Calculated properties

rev-vdW-DF2 run on Sc2Ge (P4/nmm) finished: mean atomic volume = 20.3 Å³ per atom
rSCAN run on SrAuSi (P6̄m2, hexagonal) finished: mean atomic volume = 24.6 Å³ per atom
r2SCAN+D3(BJ) run on GeSbTe₃ (R3̄, rhombohedral) finished: mean atomic volume = 32.5 Å³ per atom
SevenNet-l3i5 (machine-learned potential) run on AgLa₂C₃O₉F (P6̄m2, hexagonal) finished: mean atomic volume = 12.8 Å³ per atom